According to PBEsol, spinel Ni₂GeO₄ (spins ferromagnetic) has a unit-cell parameter a of 8.200 angstrom, a density of 6.121 g/cm3 and a mean nearest-neighbour (NN) spacing of 1.866 angstrom. In experiments on Ni2GeO4 (spinel, Fd-3m), a = 8.231 Å.